The reaction Sc (adatom) + Al (top layer) → Sc (top layer) + Al (adatom) (incorporation of an adatom) on clean AlN(11-20) surface (1.07 nm² cell) was studied in r2SCAN+rVV10, where its mean length of the Sc atom's bonds to the host (as an adatom) equals 2.49 Å.